compound & space group & case & theory & remark & average effective mass of holes with the HSE06 hybrid functional [m_e] \\
\hline
AgIn3As2Te2 & P-4m2 & - & HSE06 with spin-orbit coupling where it matters, averaged at 300 K, over all directions & - & 0.38 \\
chalcopyrite copper aluminum diselenide & I-42d & - & HSE06 with spin-orbit coupling where it matters, averaged at 300 K, over all directions & - & 0.82 \\
SnGa$_{4}$Sb$_{2}$Te & I-4 & carriers: holes & HSE06 with spin-orbit coupling where it matters, averaged at 300 K, over all directions & - & 0.23 \\
InHgCuTe$_{3}$ & Cm & - & HSE06 with spin-orbit coupling where it matters, averaged at 300 K, over all directions & - & 0.38 \\
bytízite (Cu$_{3}$SbSe$_{3}$) & - & - & HSE06 with spin-orbit coupling where it matters, averaged at 300 K, over all directions & - & 0.59 \\
CdCu$_{2}$SiTeSe$_{3}$ & Cm & - & HSE06 with spin-orbit coupling where it matters, averaged at 300 K, over all directions & - & 0.51 \\
barium tritelluride & P-42$_{1}$m & - & HSE06 with spin-orbit coupling where it matters, averaged at 300 K, over all directions & - & 1.33 \\
In$_{2}$SiTe$_{4}$ & I-4 & - & HSE06 with spin-orbit coupling where it matters, averaged at 300 K, over all directions & - & 0.90 \\
terbium(III) selenide & Pnma & - & HSE06 with spin-orbit coupling where it matters, averaged at 300 K, over all directions & without spin-orbit coupling & 0.57 \\
La2HfSe5 & Pnma & - & HSE06 with spin-orbit coupling where it matters, averaged at 300 K, over all directions & - & 0.47 \\
calcium polonide & Fm-3m & - & HSE06 with spin-orbit coupling where it matters, averaged at 300 K, over all directions & - & 0.35 \\
AgCd2InSe4 & I-42m & - & HSE06 with spin-orbit coupling where it matters, averaged at 300 K, over all directions & - & 0.71 \\